Calculated properties

When the ligand transfer F* + TiCl4 → Cl* + TiFCl3, which hands Cl to a top Al atom (originally bonded to 4 F and 2 O) on amorphous-phase AlOF (1.39 nm² slab cell) is calculated with RPBE//r²SCAN+rVV10 (remark: not checked against measurements; one site of one small amorphous model; the product has a lower form; the starting site has a lower form), the reaction energy from the separated reactants to the separated products is 1.16 eV and the energy change on desorption of the gaseous product is 0.09 eV.

We ran transition-state theory on rev-vdW-DF2//r²SCAN+rVV10 on the reaction O-[C5H13O2Si]* + MoO2Cl2 → O-MoOCl2(O[C5H13O2Si])* at a full inhibitor layer of trimethoxy(propyl)silane (bound by Si(nPr)(OMe)3 + H* → SiC5H13O2* + CH4O; 2.3 per nm²) on hydroxylated m-ZrO2(-111) surface (4.5 bridging OH/nm²) (in-plane cell area 1.33 nm², pressure of the gas 10 Pa) (remark: not checked against measurements; from a constrained structure, not a true saddle; the true top may be higher; with estimated vibrations) and found that its base-10 logarithm of the unimolecular rate constant from the adsorbed state in s⁻¹ at 400 °C is 4.1.

When atomic Rh adsorbed on Rh(111) precovered with 7.9 O per nm² (1.01 nm² cell) is calculated with r²SCAN+rVV10//rev-vdW-DF2 (remark: the same calculation in rev-vdW-DF2 missed its lab check on clean surfaces; the layer rearranges into a higher form than its reference, and a lower one may exist; the search may have missed a lower arrangement of the layer; the slab's lower magnetic state isn't used), the formation energy with solid elemental Rh as reference is 1.75 eV and the E_ads − E_ads(clean surface), positive if weaker is 0.13 eV.

When a lone gold adatom on monolayer MoS2 is calculated with rev-vdW-DF2 (remark: the same calculation in r2SCAN+rVV10 missed its lab check on barriers), the adatom migration barrier for hopping in the most favorable direction is 0.047 eV.

We ran r²SCAN+rVV10 on tris(tert-butoxy)(hydroxy)silane adsorbed on bare tungsten(110) (in-plane cell area 1.13 nm²) (remark: crowded by its periodic images; the adsorbed molecule has a nearly broken bond) and found that its Δμz of the cell on adsorption, with z along the outward normal and positive meaning positive end outward is 1.24 e Å, its work function change upon adsorption is -1.99 eV, its ΔE_ZPE of adsorption is -0.10 eV and its entropy of adsorption in the harmonic approximation at 250 °C and 1 bar is -249 J/(mol K).

When the aqueous cleavage of the Si-O bond of Si(CH3)3-OSi(OH)3 (a cluster model of a silylated oxide or low-k film) by F⁻ (1 M etchant, 3 more waters treated explicitly, associative channel) is calculated with LC-ωPBE-D3(BJ)/SMD//B3LYP-D4 (remark: this method missed its lab check; the change with temperature is unreliable), the decadic logarithm of the Eyring–Polanyi rate per bond in s⁻¹ at 80 °C with etchant at 1 mol dm⁻³ is -4.0.

We ran r²SCAN+rVV10 on cobalt-doped tetragonal ZrO2 (space group P42/nmc) with Co on 3.12% of its cation sites and compensating vacancies on 1.56% of its O sites (stress-free, Zr31CoO63 SQS supercell, one configuration) and found that its Q_Bader(Co), mean is 1.37 e, its Q_Bader(Zr), mean is 2.70 e and its Q_Bader(O), mean is -1.35 e.

We ran HSE06 hybrid DFT on C on Si's site near the interface of SiO2 on the polar faces of 4H-SiC (1.4 Å into the 4H-SiC from interface 2, the C face, (000-1), of 4H-SiC against SiO2, at a site bonded to 4 C) (remark: one site in one model; includes a wider rearrangement of the stack; this method missed its lab check) and found that its position of the +2/0 charge transition level relative to the valence-band maximum of 4H-SiC is 0.53 eV, its +2/0 transition level below the CBM of 4H-SiC is 2.60 eV, its (+2/0) charge transition level above the VBM of amorphous SiO2 is 2.90 eV and its separation between the amorphous SiO2 conduction-band edge and the +2/0 trap level, EC − Et is 4.57 eV.

We ran transition-state theory on r²SCAN+rVV10 on (cyclopentadienyl)tris(dimethylamido)hafnium adsorbed on a full inhibitor layer of butanethiol (bound by BuSH → C4H9S* + ½ H2; 5.7 per nm²) on bare Ru(0001) (1.57 nm² cell) (remark: not checked against measurements; with estimated vibrations) and found that its log10 of the molecular desorption rate constant in s⁻¹ at 150 °C is 12.1.

We ran B3LYP-D4/C-PCM on the second intermediate in the aqueous cleavage of the Si-O bond of Si(OSiH3)2(OH)-OSiH3 (a cluster model of SiO2) by water (helped by NH4⁺) (3 further explicit waters, etchant at 1 mol/L, associative path; at this point: adduct) and found that its Si-O bond distance (bond to the leaving group) is 2.006 angstrom.

We ran ωB97M(2)//PBE0-D3(BJ) on the gas-phase reaction Al(CH2CHCH2)(N(CH3)2)2 → Al(CH2CHCH)(N(CH3)2) + HN(CH3)2 (remark: the same calculation in ωB97M-V missed its lab check on main-group barriers; the saddle lies below the separated products) and found that its ΔH‡ at 298 K for one step is 154.8 kJ mol⁻¹.

We ran ωB97M-V//ωB97X-D3(BJ) on the gas-phase dissociative ionization e⁻ + Ru(PhEt) → Ru + PhEt⁺ + 2 e⁻ (PhEt: ethylbenzene) (remark: not checked against measurements; an atom's spin-orbit lowering may be too small) and found that its minimum energy thermochemically required for the reaction at 0 K is 10.51 eV.